Calculated properties

Compound  System  Method  Remark  Result
Os–Pb pair (neutral atoms, isolated)  lowest state identified, spin-unrestricted SCF  scalar-relativistic ωB97M-V  unlike r2SCAN's  number of unpaired electrons (n_α − n_β) at r = 0.5 Å 0.00
amorphous SiO₂ surface with 4.1 OH groups per nm²  band of the bend of OH bonded to Si (mixed with the Si-O stretch of OH bonded to Si; one mode per cell) at the reacting site after the step O-H* + SiHCl3 → O-SiHCl2* + HCl, cell area 1.5 nm²  r²SCAN+rVV10  not checked against measurements; one small patch, and a learned potential made the glass; the product may have lower forms  I_IR per cell (E ⊥ surface) 85 km/mol
wurtzite GaN containing 50 at.% scandium relative to total cations  (0001) film, biaxial strain ε = +1%, one Ga₂₄Sc₂₄N₄₈ quasirandom cell, no domain walls  GGA-PBEsol  not checked against measurements  e33 3.30 C/m2; e31 -0.62 C/m2; e15 -0.15 C/m2; e31,eff of a substrate-clamped thin film -3.99 C/m2
second transition state in the aqueous cleavage of the Ge-Cl bond of Ge(OH)3-Cl by HF  3 further explicit waters, etchant at 1 mol/L, associative path; at this point: H transfer  B3LYP-D4/C-PCM  -  Ge–Cl(leaving group) distance 2.202 angstrom; imaginary-mode frequency ν_i (magnitude) 537 cm⁻¹
amorphous In-Ga oxide (In:Ga = 1:5)  O atom (bonded to 3 Ga; 3.50 Å from the defect) at interstitial H (charge +1; as a hydroxyl; nearest metals Ga at 2.3 Å, Ga at 2.6 Å, Ga at 2.6 Å, Ga at 2.7 Å and Ga at 2.9 Å)  r²SCAN  not checked against measurements; a learned potential made the glass; without the cell's charged background, about 0.2 eV higher per unit of positive charge; with the core hole its sign may differ  O 1s XPS binding energy shift (initial-state approximation) referenced to the mean of all O sites in the defect-free film 1.19 eV; defect-induced initial-state shift in the O 1s binding energy of the same atom 0.07 eV
InAs (F-43m) with Be on 6.25% of the In sites (1.1×10²¹ cm⁻³)  periodic array of neutral dopants, at the undoped r2SCAN+rVV10 lattice  r²SCAN  not checked against measurements  average relative lattice constant change expected on relaxing the supercell -0.977 %; linear lattice strain per unit dopant concentration -8.80 Å^3; calculated strain-only band gap change ΔE_g on doping 0.161 eV
TiO₂ anatase  (101) thin film, +1% in-plane biaxial strain, C2/m, in the ideal anatase cell setting  LDA  not checked against measurements  lattice parameter a 3.719 angstrom; lattice parameter b 3.780 angstrom; c-axis length 9.527 angstrom; V/Z 33.48 Å^3; maximum lattice angle deviation from 90° 0.8 °
c-BN  C atom occupying a N lattice site (C_N)  HSE  a further charge may be stable; not checked against measurements  highest thermodynamically stable charge state 0.00 e; lower end of the stable charge-state range -1 e
clean Si(100)-p(2×2) with buckled dimers  surface Si atom (bonded to 3 Si, and to I of the adsorbate; 0.5 Å below the adsorbate-free surface's top heavy atom) beside intact adsorbed SiH2I2, at a coverage of 0.85/nm²  PBEsol ΔSCF on r²SCAN+rVV10 geometries  its lab check passed, but had no case like this; at best metastable, as a reacted form is lower  Si 2p3/2 XPS binding energy referred to the vacuum level of the surface before adsorption and calibrated to a single measured peak 104.88 eV; Si 2p3/2 BE shift from the substrate signal 0.54 eV
a-InGaZnO₄  Zn atom (with a share of the trapped electrons; neighbours O at 2.03, 2.04 and 2.13 Å; nearest metal Ga at 2.56 Å; 1.8 Å from the defect) at an O vacancy (charge 0; the missing O was bonded to 1 In, 1 Ga and 1 Zn; nearest metals Ga at 1.7 Å, Zn at 1.8 Å, In at 2.4 Å, Zn at 3.2 Å and In at 3.4 Å)  r²SCAN  not checked against measurements; a learned potential made the glass; with the core hole its sign may differ  Zn 1s XPS binding energy shift (initial-state approximation) referenced to the mean of all Zn sites in the defect-free film 0.57 eV; defect-induced initial-state shift in the Zn 1s binding energy of the same atom 0.67 eV
tetragonal GeO₂  In atom occupying a Ge lattice site (In_Ge), each chemical potential set to the energy per atom of the pure element  HSE  not checked against measurements  E_form (E_F at midgap) 2.11 eV; defect charge state q (E_F at midgap) -1 e; E_form at the VBM (q = 0) 3.78 eV; E_form at the VBM (q = -1) 4.01 eV
amorphous Si3N4 with 4.3 NH2 and 4.3 NH per nm²  dichlorodimethylsilane adsorbed, 1.16 nm² cell, gas at 10 Pa  transition-state theory on ωB97M-V//r²SCAN+rVV10  not checked against measurements; one patch of a glass that a learned potential made; the slab has a lower form  common logarithm of the fraction of sites occupied by the intact molecule at equilibrium at 250 °C, disregarding reactions -7.6
Ir(C2H4)2Cp adsorbed on Ir(211)  -  optB88-vdW//rev-vdW-DF2  the same calculation in rev-vdW-DF2 missed its lab check on binding energies; some starts fell apart, so it may be short-lived  ΔG of adsorption at 200 °C and a pressure of 10 Pa, harmonic adsorbate model -2.01 eV; ΔG of adsorption at 300 °C and a pressure of 10 Pa, harmonic adsorbate model -1.68 eV; ΔG of adsorption at 400 °C and a pressure of 10 Pa, harmonic adsorbate model -1.35 eV
clean W(110) surface  reaction SiMe3Cl → C3H8ClSi* + H* (by C-H scission; SiMe3Cl = chlorotrimethylsilane), 1.13 nm² supercell  RPBE//r²SCAN+rVV10  r2SCAN+rVV10 missed its lab check on barriers  E_TS − E_IS, with the adsorbed state as initial state (IS) 0.82 eV; energy of the transition state with respect to the separated reactants 1.08 eV
initially bare monoclinic HfO2(-111), after adsorbing 10.7 HCl per nm²  1.31 nm² cell  r²SCAN+rVV10  a rebuilt layer, which a real surface needn't reach  broken backbonds per supercell 11
amorphous 1:4:1 indium-gallium-zinc oxide  O atom (bonded to 1 In and 2 Ga; 2.68 Å from the defect) at an O vacancy (charge +2; the missing O was bonded to 1 In and 2 Ga; nearest metals Ga at 2.1 Å, Ga at 2.3 Å, Ga at 2.5 Å, In at 2.9 Å and Ga at 2.9 Å)  HSE06 on r²SCAN geometries  such values missed their lab check; a learned potential made the glass  electric quadrupole coupling constant C_Q of the O-17 nucleus 5.90 MHz